Benchmark for Ba2PaPuO6 (Fm-3m)

Density: expt.: 8.34 g/cm³ (cubic) | calculated: DFT-r2SCAN 7.87 g/cm³